Calculated properties

RbBaAlH6 (space group F-43m); HSE; calculated band gap: 3.94 eV
orthorhombic Y-Mg-In compound Y6MgIn5 (space group #65); r²SCAN; calculated band gap: 0.00 eV
orthorhombic strontium lanthanum platinum germanide (SrLaPt2Ge4) (space group #38); r²SCAN; calculated band gap: 0.00 eV
orthorhombic rhodium fluoride (RhF3) (space group #36); HSE; calculated band gap: 2.66 eV
monoclinic calcium indium germanide (Ca4InGe) (space group #15); r²SCAN; calculated band gap: 0.00 eV
monoclinic ruthenium arsenide (RuAs4) (space group #14); HSE; calculated band gap: 0.73 eV
triclinic Mn-Ru-Ir compound Mn2RuIr6 (space group #2); r²SCAN; calculated band gap: 0.00 eV
trigonal manganese aluminum iridium oxide (MnAlIrO6) (space group #163); HSE; calculated band gap: 0.00 eV
ZrMn3B2 (space group P6/mmm); r²SCAN; calculated band gap: 0.00 eV
tetragonal Sc-Ru-In compound ScRu2In (space group #123); r²SCAN; calculated band gap: 0.00 eV
orthorhombic Ti-In compound Ti5In6 (space group #71); r²SCAN; calculated band gap: 0.00 eV
orthorhombic LiAt·H2O (space group #51); HSE; calculated band gap: 3.49 eV
triclinic P4O7Se (space group #2); HSE; calculated band gap: 4.59 eV
KMo3S3 (space group P63/m); r²SCAN+rVV10; calculated band gap: 0.00 eV
NaPd4As3 (space group Imm2); HSE; calculated band gap: 0.00 eV
orthorhombic Ca-Ni-Cu compound CaNiCu (space group #74); r²SCAN; calculated band gap: 0.00 eV